Simulation summary

HSE06 on r²SCAN geometries run on In-Ga-O in the amorphous phase (In:Ga at. ratio 1:5), O atom (bonded to 1 In and 3 Ga at 1.98 to 2.29 Å), pristine, quenched model 1 (remark: such values missed their lab check; a learned potential made the glass; the sign means little, as η is near 1) finished: quadrupole coupling C_Q of ¹⁷O = 0.92 MHz
r2SCAN run on amorphous InGaZnO_x (In/Ga/Zn molar ratio 1/2/1), O atom (bonded to 1 Ga and 3 Zn; 3.54 Å from the defect) at an O vacancy holding one H (charge -1; as H on metal; the missing O was bonded to 1 In, 1 Ga and 1 Zn; nearest metals Ga at 1.7 Å, In at 2.1 Å, Zn at 2.5 Å, Ga at 2.9 Å and Ga at 3.1 Å) (remark: such values missed their lab check; a learned potential made the glass; it may ionize in a larger cell; metals trap two of the electrons, and in HSE06 such forms are almost never as stable as charge +1) finished: quadrupole coupling C_Q of ¹⁷O = -3.36 MHz, field-gradient asymmetry η = 0.80
r²SCAN with semicore states run on InGaZnO₄ (amorphous, quench rate = 3 K/ps), O atom (bonded to 2 In and 2 Ga at 1.94 to 2.31 Å), pristine, quenched model 1 (remark: such values missed their lab check; a learned potential made the glass) finished: quadrupole coupling C_Q of ¹⁷O = 4.21 MHz
LAK on r²SCAN geometries run on In-Ga-O in the amorphous phase (In:Ga at. ratio 1:1), O atom (bonded to 1 In and 2 Ga; to 3 Ga without the defect; 1.52 Å from the defect) at an O vacancy (charge +2; the missing O was bonded to 1 In and 2 Ga; nearest metals Ga at 1.7 Å, Ga at 1.8 Å, In at 2.1 Å, Ga at 3.0 Å and Ga at 3.2 Å) (remark: such values missed their lab check; a learned potential made the glass) finished: quadrupole coupling C_Q of ¹⁷O = 3.79 MHz
LAK on r²SCAN geometries run on amorphous InGaZnO_x (In/Ga/Zn molar ratio 1/3/6), O atom (neighbours Zn at 1.88 Å (which has 4 O), Zn at 1.97 Å (5 O), Zn at 2.01 Å (4 O), Ga at 2.15 Å (5 O); 3.74 Å from the defect) at interstitial H (charge -1; as H on metal; nearest metals Zn at 1.6 Å, Zn at 1.7 Å, Zn at 2.7 Å, Zn at 3.0 Å and Zn at 3.0 Å) (remark: such values missed their lab check; a learned potential made the glass; usually not the lowest form at this charge) finished: quadrupole coupling C_Q of ¹⁷O = 2.64 MHz, field-gradient asymmetry η = 0.70
LAK on r²SCAN geometries run on In-Ga-O in the amorphous phase (In:Ga at. ratio 1:2), O atom (bonded to 2 In and 1 Ga; 3.83 Å from the defect) at interstitial H (charge -1; as H on metal; nearest metals Ga at 1.8 Å, In at 1.9 Å, In at 2.7 Å, Ga at 2.9 Å and Ga at 3.4 Å) (remark: such values missed their lab check; a learned potential made the glass; usually not the lowest form at this charge) finished: quadrupole coupling C_Q of ¹⁷O = 5.38 MHz
HSE06 on r²SCAN geometries run on amorphous InGaZnO_x (In/Ga/Zn molar ratio 1/3/2), O atom (bonded to 1 In, 1 Ga and 1 Zn at 1.79 to 2.12 Å), pristine, quenched model 5 (remark: such values missed their lab check; a learned potential made the glass) finished: quadrupole coupling C_Q of ¹⁷O = 5.85 MHz
LAK on r²SCAN geometries run on amorphous In-Ga-Zn oxide (In:Ga:Zn = 2:1:1), O atom (bonded to 1 In and 2 Ga at 1.84 to 2.31 Å), defect-free, quenched sample 5 (remark: such values missed their lab check; a learned potential made the glass) finished: quadrupole coupling C_Q of ¹⁷O = 3.94 MHz
HSE06 on r²SCAN geometries run on amorphous InGaZnO_x (In/Ga/Zn molar ratio 1/1/2), O atom (bonded to 1 Ga and 3 Zn; 3.90 Å from the defect) at interstitial H (charge -1; as a hydroxyl; nearest metals Zn at 2.3 Å, Zn at 2.4 Å, In at 2.5 Å, Ga at 2.6 Å and Ga at 2.8 Å) (remark: such values missed their lab check; a learned potential made the glass; it may ionize in a larger cell; metals trap two of the electrons, and in HSE06 such forms are almost never as stable as charge +1) finished: quadrupole coupling C_Q of ¹⁷O = -4.04 MHz
LAK on r²SCAN geometries run on amorphous InGaZnO_x (In/Ga/Zn molar ratio 5/1/3), O atom (bonded to 4 In; 3.46 Å from the defect) at interstitial H (charge -1; as a hydroxyl; nearest metals Zn at 2.4 Å, Zn at 2.4 Å, In at 2.7 Å, In at 2.7 Å and Ga at 2.7 Å) (remark: such values missed their lab check; a learned potential made the glass; it may ionize in a larger cell; metals trap two of the electrons, and in HSE06 such forms are almost never as stable as charge +1) finished: quadrupole coupling C_Q of ¹⁷O = 2.55 MHz
HSE06 on r²SCAN geometries run on amorphous In-Ga-Zn oxide (In:Ga:Zn = 1:1:4), O atom (bonded to 2 In, 1 Ga and 1 Zn; 3.89 Å from the defect) at an O vacancy holding one H (charge +1; as H on metal; the missing O was bonded to 1 Ga and 2 Zn; nearest metals Zn at 1.9 Å, Ga at 1.9 Å, Zn at 2.3 Å, Zn at 3.5 Å and In at 3.6 Å) (remark: such values missed their lab check; a learned potential made the glass) finished: quadrupole coupling C_Q of ¹⁷O = 3.98 MHz
HSE06 on r²SCAN geometries run on amorphous InGaZnO_x (In/Ga/Zn molar ratio 4/1/1), O atom (bonded to 3 In and 1 Zn; 3.89 Å from the defect) at interstitial H (charge -1; as a hydroxyl; nearest metals In at 2.4 Å, In at 2.5 Å, In at 2.8 Å, In at 2.9 Å and In at 2.9 Å) (remark: such values missed their lab check; a learned potential made the glass; it may ionize in a larger cell; metals trap two of the electrons, and in HSE06 such forms are almost never as stable as charge +1; includes a lasting rearrangement of the glass) finished: quadrupole coupling C_Q of ¹⁷O = -2.81 MHz
HSE06 on r²SCAN geometries run on amorphous InGaZnO_x (In/Ga/Zn molar ratio 10/1/1), O atom (bonded to 3 In and 1 Zn at 1.97 to 2.20 Å), pristine, quenched model 2 (remark: such values missed their lab check; a learned potential made the glass) finished: quadrupole coupling C_Q of ¹⁷O = 1.44 MHz
r2SCAN run on In-Ga-O in the amorphous phase (In:Ga at. ratio 3:1), O atom (bonded to 4 In at 2.18 to 2.33 Å), pristine, quenched model 1 (remark: such values missed their lab check; a learned potential made the glass) finished: quadrupole coupling C_Q of ¹⁷O = 1.41 MHz, field-gradient asymmetry η = 0.70
r2SCAN run on amorphous InGaZnO_x (In/Ga/Zn molar ratio 3/2/1), O atom (bonded to 3 In and 1 Zn; to 3 In without the defect; 2.90 Å from the defect) at an O vacancy (charge 0; the missing O was bonded to 3 In and 1 Ga; nearest metals In at 1.4 Å, Ga at 2.1 Å, In at 2.3 Å, In at 2.6 Å and Zn at 3.3 Å) (remark: such values missed their lab check; a learned potential made the glass; it may ionize in a larger cell; the sign means little, as η is near 1) finished: quadrupole coupling C_Q of ¹⁷O = 2.84 MHz, field-gradient asymmetry η = 0.92
HSE06 on r²SCAN geometries run on In-Zn-O in the amorphous phase (In:Zn at. ratio 1:3), O atom (bonded to 1 In and 3 Zn; 3.68 Å from the defect) at interstitial H (charge -1; as a hydroxyl; nearest metals Zn at 2.0 Å, Zn at 2.2 Å, Zn at 2.6 Å, In at 2.6 Å and Zn at 2.7 Å) (remark: such values missed their lab check; a learned potential made the glass; it may ionize in a larger cell; metals trap two of the electrons, and in HSE06 such forms are almost never as stable as charge +1) finished: quadrupole coupling C_Q of ¹⁷O = 3.27 MHz
r2SCAN run on Ga₂O₃ (amorphous), O atom (bonded to 4 Ga; 3.49 Å from the defect) at interstitial H (charge -1; as a hydroxyl; nearest metals Ga at 2.0 Å, Ga at 2.5 Å, Ga at 2.5 Å, Ga at 3.1 Å and Ga at 3.7 Å) (remark: such values missed their lab check; a learned potential made the glass; metals trap two of the electrons, and in HSE06 such forms are almost never as stable as charge +1; the sign means little, as η is near 1) finished: quadrupole coupling C_Q of ¹⁷O = -3.05 MHz, field-gradient asymmetry η = 0.93
HSE06 on r²SCAN geometries run on amorphous InGaZnO_x (In/Ga/Zn molar ratio 3/1/2), O atom (bonded to 3 In; to 4 In without the defect; 2.20 Å from the defect) at an O vacancy (charge 0; the missing O was bonded to 3 In and 1 Zn; nearest metals Zn at 1.6 Å, In at 1.9 Å, In at 2.5 Å, In at 2.9 Å and In at 3.1 Å) (remark: such values missed their lab check; a learned potential made the glass; it may ionize in a larger cell) finished: quadrupole coupling C_Q of ¹⁷O = 4.92 MHz
HSE06 on r²SCAN geometries run on Ga-Zn-O in the amorphous phase (Ga:Zn at. ratio 1:5), O atom (bonded to 4 Zn; 2.77 Å from the defect) at interstitial H (charge -1; as H on metal; nearest metals Zn at 1.6 Å, Zn at 1.7 Å, Zn at 3.2 Å, Zn at 3.2 Å and Zn at 3.2 Å) (remark: such values missed their lab check; a learned potential made the glass; usually not the lowest form at this charge) finished: quadrupole coupling C_Q of ¹⁷O = 1.79 MHz
HSE06 on r²SCAN geometries run on In-Zn-O in the amorphous phase (In:Zn at. ratio 5:1), O atom (bonded to 3 In at 2.08 to 2.13 Å), pristine, quenched model 2 (remark: such values missed their lab check; a learned potential made the glass) finished: quadrupole coupling C_Q of ¹⁷O = 4.48 MHz
HSE06 on r²SCAN geometries run on amorphous InGaZnO_x (In/Ga/Zn molar ratio 4/2/3), O atom (bonded to 4 In; 2.40 Å from the defect) at an O vacancy holding one H (charge +1; as H on metal; the missing O was bonded to 3 In; nearest metals In at 2.0 Å, In at 2.5 Å, Zn at 2.8 Å, In at 2.9 Å and In at 3.3 Å) (remark: such values missed their lab check; a learned potential made the glass) finished: quadrupole coupling C_Q of ¹⁷O = 2.92 MHz
r2SCAN run on Ga-Zn-O in the amorphous phase (Ga:Zn at. ratio 5:1), O atom (bonded to 3 Ga; to 4 Ga without the defect; 2.28 Å from the defect) at an O vacancy (charge 0; the missing O was bonded to 3 Ga; nearest metals Ga at 1.5 Å, Ga at 1.9 Å, Ga at 2.5 Å, Ga at 3.1 Å and Ga at 3.5 Å) (remark: such values missed their lab check; a learned potential made the glass) finished: quadrupole coupling C_Q of ¹⁷O = 5.01 MHz, field-gradient asymmetry η = 0.13
r2SCAN run on amorphous Ga-Zn oxide (Ga:Zn = 1:1), O atom (of a hydroxyl; neighbours Ga at 1.93 Å (which has 5 O), Zn at 2.05 Å (5 O); H at 0.988 Å; 0.99 Å from the defect) at interstitial H (charge -1; as a hydroxyl; nearest metals Ga at 2.4 Å, Ga at 2.5 Å, Zn at 2.5 Å, Ga at 2.7 Å and Ga at 2.9 Å) (remark: such values missed their lab check; a learned potential made the glass; metals trap two of the electrons, and in HSE06 such forms are almost never as stable as charge +1; includes a lasting rearrangement of the glass) finished: quadrupole coupling C_Q of ¹⁷O = -4.90 MHz, field-gradient asymmetry η = 0.43
HSE06 on r²SCAN geometries run on In-Zn-O in the amorphous phase (In:Zn at. ratio 1:2), O atom (bonded to 2 In and 2 Zn; 2.39 Å from the defect) at interstitial H (charge -1; as H on metal; nearest metals Zn at 1.6 Å, In at 2.0 Å, Zn at 2.3 Å, Zn at 2.8 Å and In at 3.3 Å) (remark: such values missed their lab check; a learned potential made the glass; usually not the lowest form at this charge) finished: quadrupole coupling C_Q of ¹⁷O = 2.78 MHz
HSE06 on r²SCAN geometries run on amorphous InGaZnO_x (In/Ga/Zn molar ratio 2/1/3), O atom (bonded to 2 In and 1 Ga; 3.90 Å from the defect) at interstitial H (charge -1; as a hydroxyl; nearest metals Zn at 2.3 Å, Zn at 2.4 Å, Zn at 2.5 Å, In at 2.5 Å and Zn at 2.7 Å) (remark: such values missed their lab check; a learned potential made the glass; it may ionize in a larger cell; metals trap two of the electrons, and in HSE06 such forms are almost never as stable as charge +1; includes a lasting rearrangement of the glass) finished: quadrupole coupling C_Q of ¹⁷O = 5.32 MHz
r2SCAN run on In-Ga-O in the amorphous phase (In:Ga at. ratio 2:1), O atom (bonded to 3 In and 1 Ga at 2.04 to 2.26 Å), pristine, quenched model 2 (remark: such values missed their lab check; a learned potential made the glass) finished: quadrupole coupling C_Q of ¹⁷O = -1.65 MHz, field-gradient asymmetry η = 0.65